compound	symmetry	theory	density [g/cm³]	energy above competing phases [meV/atom]	cohesive energy [eV/atom]	states at Fermi level [per eV per atom]
Y4Mg3Zn	P4/mmm, tetragonal	r²SCAN+rVV10	3.92	6	3.24	0.84